DFT results

We ran DFT-r2SCAN on AuZr4S8 (F-43m) and found that its states at the Fermi level is 0.31 per eV per atom.